compound  symmetry  method  largest paramagnetic-state d-shell local moment at long times [Bohr magnetons]  largest instantaneous d-electron local moment [Bohr magnetons]  quasiparticle mass renormalization
MgCo2P2  I4/mmm  PBEsol+DMFT  0.161  1.338  1.314